First-principles data

trigonal CoSrAsO₆ (P312), neutral Fᵢ, 27-atom supercell by DFT-HSE06 -> largest shift of a host atom 2.588 Å
cubic RuV₇ (Im3̄m), neutral Ru_V (next to 8 V), Ru-rich limit, 32-atom supercell by DFT-HSE06 (remark: doubtful: it includes the strain energy of another functional's geometry) -> formation energy -2.03 eV
monoclinic Cd₆TeS₄Se (Cm) by DFT-r2SCAN -> density 5.077 g/cm³, mean distance to the nearest neighbour 2.584 Å, lattice constant a 15.75 Å, lattice constant b 4.282 Å, lattice constant c 10.16 Å, β of the conventional cell 105.5 °
monoclinic Ni₈PtCo₄(100) (C2/m), d_slab = 7.8 Å by DFT-r2SCAN -> work function 4.42 eV